Simulation summary

- a-GaZnO (Ga:Zn = 1:2), O atom (bonded to 1 Ga and 2 Zn; 2.82 Å from the defect) at an O vacancy holding one H (charge +1; as H on metal; the missing O was bonded to 1 Ga and 3 Zn; nearest metals Ga at 1.8 Å, Zn at 2.0 Å, Zn at 2.3 Å, Zn at 3.1 Å and Ga at 3.4 Å): r²SCAN (remark: not checked against measurements; a learned potential made the glass; includes a lasting rearrangement of the glass; without the cell's charged background, about 0.2 eV higher per unit of positive charge; with the core hole its sign may differ) O 1s XPS binding energy shift (initial-state approximation) referenced to the mean of all O sites in the defect-free film -0.09 eV, initial-state contribution to the O 1s binding energy shift, referenced to the same atom with no defect present 0.24 eV
- a-GaZnO (Ga:Zn = 5:1), O atom (neighbours Ga at 1.92 Å (which has 5 O), Ga at 1.96 Å (5 O), Zn at 1.96 Å (4 O), Zn at 2.18 Å (4 O); 2.53 Å from the defect) at interstitial H (charge -1; as H on metal; nearest metals Zn at 1.7 Å, Ga at 1.7 Å, Zn at 2.8 Å, Ga at 3.1 Å and Ga at 3.1 Å): r²SCAN (remark: not checked against measurements; a learned potential made the glass; usually not the lowest form at this charge; without the cell's charged background, about 0.2 eV higher per unit of positive charge; with the core hole its sign may differ) O 1s XPS binding energy shift (initial-state approximation) referenced to the mean of all O sites in the defect-free film -0.68 eV, initial-state contribution to the O 1s binding energy shift, referenced to the same atom with no defect present -0.89 eV
- V_N near the a-Al₂O₃/a-Si₃N₄ interface, at a depth of 1.8 Å in amorphous Si₃N₄ from interface 2, 3-fold coordinated by Si: HSE06 (remark: one site in one model; this method missed its lab check) defect level (0/-1) above EV of a-Al₂O₃ 5.06 eV, trap depth below the conduction band of amorphous Al₂O₃, 0/-1 transition 0.38 eV
- Ge(111) surface with each top-layer Ge bonded to one H, after 7.2 O/nm² are adsorbed, removal of one surface atom as Ge(g), cell area 1.25 nm²: HSE06//r2SCAN+rVV10 (remark: not checked against measurements; an upper bound) energy required for removal at the least strongly held site found, any ligands being taken from the surface 5.71 eV
- indium phosphide (InP), antisite In on the P sublattice (In_P), total magnetic moment 0 μB for q = +4 and 1 μB for q = +3: HSE06 (remark: one charge is never the lowest (negative U); such values missed their lab check) Franck–Condon shift dFC in charge state +4, from the geometry of charge state +3 0.53 eV, Huang–Rhys factor in charge state +4, starting from the geometry of charge state +3 48, effective phonon energy ħΩ in charge state +4, along the +4/+3 configuration coordinate 11 meV, Franck–Condon shift dFC in charge state +3, from the geometry of charge state +4 0.48 eV, Huang–Rhys factor in charge state +3, starting from the geometry of charge state +4 52, effective phonon energy ħΩ in charge state +3, along the +4/+3 configuration coordinate 9 meV
- Al₇BN₈ (No. 8), substitutional Ir impurity at the Al site (Ir_Al), ordered alloy, 4b site with 4 N nearest neighbors at an average distance of 1.90 Å, under the growth conditions most favorable for the defect, Δμ_Ir = 0 eV and Δμ_Al = -2.23 eV relative to the elemental phases: r2SCAN with HSE06 band edges (remark: the host itself is unstable; the chemical potentials are unsure; not checked against measurements) ΔEf(q = +2) with the Fermi energy at the VBM 0.81 eV, ΔEf(q = +1) with the Fermi energy at the VBM 2.54 eV, ΔEf(q = 0) with the Fermi energy at the VBM 4.80 eV, ΔEf(q = -1) with the Fermi energy at the VBM 7.70 eV, ΔEf(q = -2) with the Fermi energy at the VBM 11.18 eV, ΔEf(q = -3) with the Fermi energy at the VBM 15.31 eV
- initially clean monoclinic WO₃(001) with 2.8 HBr per nm² adsorbed, cell area 1.08 nm²: r2SCAN+rVV10 change in the vacuum level from the unmodified surface, with potentials aligned deep in the slab 0.08 eV
- EtOH adsorbed on α-quartz SiO2(10-10) with 7.6 vicinal silanols per nm², associative (non-dissociative) adsorption at 0.76 nm⁻²: rev-vdW-DF2//r2SCAN+rVV10 (remark: the same calculation in r2SCAN+rVV10 missed its lab check) E_slab+ads − E_slab − E_ads,free -0.77 eV
- In-Ga-Zn oxide (amorphous, 10:1:1 metal atomic ratio), O atom (bonded to 2 In and 1 Ga at 1.88 to 2.25 Å), defect-free quenched configuration #6: r2SCAN with semicore states (remark: such values missed their lab check; a learned potential made the glass) ¹⁷O QCC (C_Q) 4.54 MHz
- zirconium nitride (ZrN) (No. 225), vacancy-mediated migration of Rh, substitutional on the N site, paired with V_N: optB86b-vdW on r2SCAN geometries (remark: not checked against measurements; activation energies built on it missed their lab check) migration energy for three-dimensional diffusion 3.33 eV, peak energy of the highest impurity–vacancy exchange step, measured from the most strongly bound impurity–vacancy pair 2.28 eV
- a Si dangling bond (backed by two Si and one Ge) near the interface of SiO2 on Si0.75Ge0.25(110) strained to Si, 0.8 Å into the Si0.75Ge0.25 from interface 2, total charge +1, reaction: Si-H + H on an anion → bare Si + H2: r2SCAN + harmonic transition-state theory (remark: one path at one site in one model; the H2 is bound to the site; only H's modes are counted; no tunnelling; the same calculation in HSE06 missed its lab check) deuterium kinetic isotope effect (kH/kD) for the backward reaction at 125 °C 1.8, deuterium kinetic isotope effect (kH/kD) for the backward reaction at 400 °C 1.7
- a-InGaO (In:Ga = 1:5), Ga atom (bonded to 4 O; 3.63 Å from the defect) (the lower in shift of 2 such) at an O vacancy holding one H (charge -1; as H on metal; the missing O was bonded to 3 Ga; nearest metals Ga at 1.6 Å, Ga at 1.8 Å, Ga at 2.5 Å, Ga at 3.4 Å and Ga at 3.6 Å): r²SCAN (remark: not checked against measurements; a learned potential made the glass; metals trap two of the electrons, and in HSE06 such forms are almost never as stable as charge +1; without the cell's charged background, about 0.2 eV higher per unit of positive charge; with the core hole its sign may differ) Ga 1s XPS binding energy shift (initial-state approximation) referenced to the mean of all Ga sites in the defect-free film -0.06 eV, initial-state contribution to the Ga 1s binding energy shift, referenced to the same atom with no defect present -0.31 eV
- Si(110) with a single hydrogen atom chemisorbed on each first-layer silicon atom, etch step F2(g) → F (on a further Si and its neighbour Si) + F (on the site's own Si), with the surface's Si-Si parted (the first reaction of F2 near the Si-Si chain bond of (*Si)(*SiH)SiF2; once the site has reacted with 1 HF), in-plane cell area of 1.25 nm²: HSE06-D3(BJ)//r2SCAN+rVV10 (remark: not checked against measurements) E_rxn (product minus isolated reactants) -5.94 eV
- HfAl₂O₅ (amorphous), reaction Al-O + HCl → Al-Cl + H-O of one molecule with one Al-O bond, at one 1.8 Å bond picked for a low transition state and for a low product, with the attacked Al bonded to 4 O, and the leaving O to 3 Al at angles of 120° and 131° to the bond, in the product: r2SCAN+rVV10 (remark: a learned potential made the glass; other bonds change too; the molecule falls apart with no barrier) Bader charge on the attacked Al atom 2.49 e, Bader charge of the leaving oxygen -1.51 e, net Bader charge on the reacting molecule's Cl -0.83 e, atoms-in-molecules (AIM) net charge of the transferred hydrogen 0.64 e
- hexagonal La2O3 (P-3m1), Cr on La's site, charge -1, spin 2, about C1 symmetry, nucleus: O with 1 Cr at 2.05 Å and 3 La at 2.36 to 2.38 Å, 2.05 Å from the atom with the most spin: HSE06 atomic p spin population ρp (PAW sphere) -0.002 electrons
- aluminum nitride (AlN), B–O complex (B_Al–O_N), charge 0, spin 1/2, about Cs symmetry, nucleus: N with 1 B at 1.59 Å and 3 Al at 1.92 Å, 1.59 Å from the atom with the most spin, mean of 2 alike: DD-PBE0 on HSE06 geometries isotropic ¹⁴N hfcc 12.4 MHz, nitrogen-14 anisotropic hyperfine parameter (A∥ − a)/2 2.37 MHz, quadrupolar coupling constant CQ for nitrogen-14 1.40 MHz, ∫(ρ↑ − ρ↓) dV over the atom's Voronoi cell 0.051 electrons
- reaction Ti(NH2)Cp2* → TiCp2(NH)* + H* on N/Ti-terminated TiN(100): rev-vdW-DF2 N–H distance in the transition state, breaking bond 1.38 Å, magnitude of the imaginary frequency at the transition state in the rigid-slab approximation 1412 1/cm, net atomic Bader charges summed over the adsorbate in the transition state -0.24 e, E_ZPE(TS) − E_ZPE(IS) -0.14 eV
- a-HfO₂ with an areal OH density of 6.7 nm⁻², recoil ejection of Hf(OH) from the surface, entire Hf(OH) fragment knocked perpendicularly away from the surface, initially held by 5 Hf–O bonds with its Hf atom 3.64 Å lower than the highest atom, lateral cell area 1.19 nm², 0 K: PBEsol on r2SCAN geometries (remark: not checked against measurements; a learned potential made the glass) frozen-fragment dissociation energy for loss of neutral Hf(OH) 19.57 eV
- Ru(0001), with a quarter layer of O in hcp hollows (2×2), C atom (in C13H17HfO; bonded to 3 H and C; 1.7 Å above the adsorbate-free surface's top heavy atom) of reacted Hf(MeCp)2Me(OMe) (split into C13H17HfO (on O) and CH3 (on Ru)), coverage 0.57 per nm²: r2SCAN on r2SCAN+rVV10 geometries (remark: other products may be lower) Bader effective charge of carbon in the ground state -0.05 e, final-state Bader charge of C, including the core-hole charge -1.13 e, gain in QTAIM electron population of the adsorbate due to the core hole (exaggerates the charge transfer) 0.39
- beta-Ga2O3 (C2/m), Ca on Ga's site next to a vacancy of O, on the Ga site with 6 O neighbours at a mean 2.00 Å and the O site with 3 Ga neighbours at a mean 1.87 Å, net spin 1 μB at charge 0 and 0 μB at charge -1, in a metastable form at charge 0: HISS (remark: one charge is never the lowest (negative U); such values missed their lab check) Eem for electron capture at q = 0 (vertical, if radiative) 0.82 eV, vertical photoionisation energy for electron release from charge state -1 3.97 eV
- Si₀.₅Ge₀.₅(100)-(2×1) with its dimer atoms each bearing one Cl, etch step Cl(g) → Cl (on the site's own Si), with the surface's Ge-Si parted (the first reaction of Cl• near the Si-Si back bond of (*Ge)(*Si)SiCl2; once the site has reacted with 1 Cl2), cell area 1.22 nm²: HSE06-D3(BJ)//r2SCAN+rVV10 with a ωB97M-V cluster correction (remark: not checked against measurements; includes the strain of a crowded layer; one random arrangement of the alloy; without the halogen atom's spin-orbit coupling) initial-state adsorption energy E_ads (negative values indicate binding) -0.24 eV, energy change from the separated reactants to the product -2.41 eV
- fluorinated bixbyite In₂O₃(111) at a bridging F coverage of 3.4 nm⁻², etch step *InF + HF(g) → *InF-F + H (on 1 O) (HF splitting its H-F bond), at a site with one In that starts bonded to O at 2.15, O at 2.16, O at 2.20, O at 2.25, O at 2.27 and F at 2.28 Å, 1.78 nm² cell: r2SCAN+rVV10 (remark: not checked against measurements; no saddle was found; the barrier from the intact adsorbed state is unknown) activation energy relative to the start of the reaction path 0.00 eV
- Hf₂Si₂O₅N₂ (amorphous), reaction Si-N + HCl → Si-Cl + H-N of one molecule with one Si-N bond, encounter complex before reaction, one 1.72 Å bond chosen as representative, attacked Si (2 O, 2 N), leaving N (3 Si, at 109° and 128° to the bond): r2SCAN+rVV10 (remark: a learned potential made the glass; other bonds change too) Si–N distance for the scissile bond (attacked to departing atom) 1.74 Å, Si···Cl separation of the attacked centre and the guest molecule's Cl 2.89 Å, distance between the Cl of the molecule and the transferred H 1.30 Å, leaving N–transferred H separation 2.38 Å
- cobalt interstitial in amorphous SrTiO₃, charge state +3, averaged over the lowest-energy site in each cell: r²SCAN (remark: this method missed its lab check; a learned potential made the glass) shortest Co–X distance (X = any atom) 1.80 Å